DFT results

GGA-PBE gives the neutral nitrogen interstitial in titanium iridium oxide TiIrO$_4$ in Cmmm, No. 65 (24-atom cell, chemical potentials of the pure elements) (remark: doubtful: it includes the strain energy of another functional's geometry) a defect formation energy of 4.0 eV. DFT-LDA gives the neutral oxygen interstitial in SnGe$_3$Si$_8$ in P1, No. 1 (24-atom cell, chemical potentials of the pure elements) (remark: doubtful: it includes the strain energy of another functional's geometry) a defect formation energy of -3.2 eV.